Computed values

With r2SCAN+rVV10, we obtain for methanesulfonic acid adsorbed on amorphous SiO2 surface bearing 4.1 OH groups per nm² (1.45 nm² cell) (remark: one patch of a glass that a learned potential made; the slab has a lower form) a d_min(H_molecule–O_surface) of 1.59 Å, a d_min(O_molecule–H_surface) of 1.75 Å, a relative lengthening of the molecule's most elongated O-H bond upon adsorption of 4 % and a net charge of the adsorbed molecule by Bader charge analysis of -0.02 e.
With rev-vdW-DF2//r2SCAN+rVV10, we obtain for the etch step *HfCl + HCl(g) → *HfCl-Cl + H (on 1 O) (HCl splitting its H-Cl bond; once the site has reacted with 1 HCl) on adsorbate-free m-HfO2(001) (1.06 nm² cell) (remark: not checked against measurements; the surface is metastable, as it has a lower form) an E_ads before reaction (negative = bound) of -0.22 eV and a reaction energy with the separated reactants as the zero of energy of -0.88 eV.
Calculations on an O atom (bonded to 2 In and 2 Ga at 1.89 to 2.36 Å) in amorphous In-Ga-Zn-O (In:Ga:Zn = 2:2:1) (defect-free, quenched sample 2) with LAK on r2SCAN geometries (remark: such values missed their lab check; a learned potential made the glass; the sign means little, as η is near 1) yield an oxygen-17 quadrupolar coupling C_Q of 2.84 MHz.
With HSE06 (relaxed in HSE06) + transition-state theory with r2SCAN prefactors, we obtain for H_i in low-density a-InGaZnO4 (ρ = 4.75 g/cm³) (mean over samples) (remark: a learned potential made the glass; the activation energy is too high, to judge by measurements) a log10(D [cm²/s]) (q = +1, T = 100 °C) of -21.8, a log10(D [cm²/s]) (q = +1, T = 200 °C) of -17.5, a log10(D [cm²/s]) (q = +1, T = 300 °C) of -14.7 and a log10(D [cm²/s]) (q = +1, T = 400 °C) of -12.8.